DFT results

At the r2SCAN+rVV10 level, the etch step *CuBr + *Br → CuBr2(g) (the Cu is an adatom, and takes Br from the terrace) on Cu(100) with 1.0 Br per nm² on its terrace (1.01 nm² cell) shows a Cu-Br distance at the transition state (a bond that the reaction forms) of 3.12 Å, a Cu-Br distance at the transition state (a bond that the reaction breaks, shortest of 4) of 2.45 Å, a Cu-Br distance at the transition state (a bond that the reaction breaks, longest of 4) of 3.30 Å and a lower bound on the transition state's imaginary frequency of 42 cm-1.